bare Pt(111), surface Pt atom (bonded to 9 Pt, and to Mo of the adsorbate; 0.1 Å above the adsorbate-free surface's top heavy atom; one of 2 alike) beside the adsorbed product of the step MoO2Cl2 → MoOCl2* + O*, coverage 0.94 per nm² / r2SCAN on r2SCAN+rVV10 geometries (remark: the program warned about the relaxation's electronic state; the product may have lower forms) / net Bader charge of the platinum atom in the ground state: -0.17 e / q$_{Bader}$(Pt) with the core hole (hole charge included): -0.11 e / full span of initial-state Pt 4f7/2 XPS shifts within the set of like atoms (highest − lowest): 0.06 eV